Calculated properties

compound & case & theory & remark & relative energy with respect to the wurtzite phase [meV per formula unit] \\
\hline
layered hexagonal (held flat) Al0.67Sc0.33N with Ti on 12.5% of the cation sites and compensating vacancies on 4.17% of the cation sites & stress-free, one quasi-random Al24Sc16Ti6N48 cell & r2SCAN & not checked against measurements & 19.8 \\
cubic zinc-blende GaN with Si substituted on 18.8% of the cation sites and 6.25% of the cation sites left vacant for charge compensation & 0 GPa, Ga36Si9N48 quasirandom supercell, single configuration & r²SCAN+rVV10 & not checked against measurements & 33.7 \\
nonpolar layered hexagonal Al0.67Sc0.33N in which the layers are held flat, beryllium substitutes for 18.8% of the cations and 6.25% of the nitrogen sites are left empty to compensate & 0 GPa, Al23Sc16Be9N45 quasirandom supercell, single configuration & r²SCAN+rVV10 & not checked against measurements & 73.0 \\
nonpolar layered hexagonal Al0.75Sc0.25N in which the layers are held flat, magnesium substitutes for 6.25% of the cations and 2.08% of the nitrogen sites are left empty to compensate & 0 GPa, Al33Sc12Mg3N47 quasirandom supercell, single configuration & HSE06 on r²SCAN+rVV10 geometries & not checked against measurements & 80.9 \\
h-BN-like Al0.67Sc0.33N with 16.7% B substitution on the cation sublattice, layers constrained to be planar & 0 GPa, Al24Sc16B8N48 quasirandom supercell, single configuration & LDA & not checked against measurements & 167.7 \\
ZB GaN containing 2.08% lithium and 4.17% zirconium (cation basis) & 0 GPa, Ga45Zr2LiN48 quasirandom supercell, single configuration & r2SCAN & not checked against measurements & 25.2 \\
B-doped rocksalt Al0.75Sc0.25N with 12.5% of the cation sites substituted & 0 GPa, Al30Sc12B6N48 quasirandom supercell, single configuration & PBEsol & the same calculation in r2SCAN+rVV10 missed its lab check & 96.1 \\
sphalerite-type Al0.67Sc0.33N with 18.8% Zn occupancy of the cation sites and a compensating vacancy fraction of 6.25% on the N sites & 0 GPa, Al23Sc16Zn9N45 quasirandom supercell, single configuration & HSE06 on r²SCAN+rVV10 geometries & not checked against measurements & 128.9 \\
layered hexagonal (held flat) GaN with Zn on 12.5% of the cation sites and Si on 12.5% of the cation sites & stress-free, one quasi-random Ga36Zn6Si6N48 cell & HSE06 on r²SCAN+rVV10 geometries & not checked against measurements & 465.5 \\
zinc-blende-type Ga0.75Sc0.25N alloyed with Y at a cation fraction of 8.33% & 0 GPa, Ga32Sc12Y4N48 quasirandom supercell, single configuration & LDA & not checked against measurements & 65.9 \\
rock salt-type AlN:Ca,Ge (8.33% Ca, 8.33% Ge, relative to all cations) & 0 GPa, Al40Ca4Ge4N48 quasirandom supercell, single configuration & r2SCAN & the same calculation in r2SCAN+rVV10 missed its lab check & 394.2 \\
La-doped rocksalt AlN with 4.17% of the cation sites substituted & 0 GPa, Al46La2N48 quasirandom supercell, single configuration & r2SCAN & the same calculation in r2SCAN+rVV10 missed its lab check & 469.9 \\